[r2SCAN+rVV10] aminated monoclinic HfO2(001), with 3.8 bridging NH2 and 3.8 bridging OH per nm², loss peak (mostly the scissor of NH2 bonded to two Hf) in the infrared difference spectrum (after less before, reacting groups only, field normal to the surface, 20 cm-1 line width) of the step N-H* + HfCl4 → N-HfCl3* + HCl, 1.1 nm² cell (remark: not checked against measurements; the product may have lower forms): integrated IR intensity of a single line as high as the loss peak, per cell = 53 km/mol
[r2SCAN on HSE06 geometries] A-type La2O3, Hf_La-V_O complex, charge -3, spin 1, on the O site with 4 La at a mean 2.39 Å, about Cs symmetry, nucleus: O with 1 Hf at 2.04 Å and 3 La at 2.43 to 2.61 Å, 2.61 Å from the atom with the most spin (remark: the ground state is unsure; in a test radical the isotropic part was over 25% off the all-electron value): ¹⁷O isotropic hyperfine coupling constant = -4.93 MHz, uniaxial hyperfine constant b of the oxygen-17 nucleus (A∥ = a + 2b) = -1.94 MHz